PtNa$_2$S$_2$ (#36)
functional: r2SCAN meta-GGA
remark: without LO-TO splitting
highest phonon wavenumber at q = 0 (without LO–TO splitting): 356 1/cm

Hg$_5$S$_2$Te$_3$ (#160)
functional: PET-OMat-S (machine-learned potential)
remark: without LO-TO splitting
highest phonon wavenumber at q = 0 (without LO–TO splitting): 235 1/cm